Calculated properties

Calculations on on Ru(10-15), the step Ru(CH3NC(CH3)NCH2)(a) → Ru(a) + CH3NC(CH3)NCH2(a) with optB88-vdW//rev-vdW-DF2 (remark: this method puts whole depositions too far uphill) yield a Δ_rE for separately adsorbed species of -0.03 eV.

Calculations on the reaction AlMe2(OiPr) → AlMe2* + OiPr* (AlMe2(OiPr) = isopropoxodimethylaluminium) on bare Mo(110) (1.12 nm² cell) with r2SCAN+rVV10 (remark: not checked against measurements; other bonds change too) yield a ΔE_rxn (separated reactants → adsorbed products) of -2.85 eV.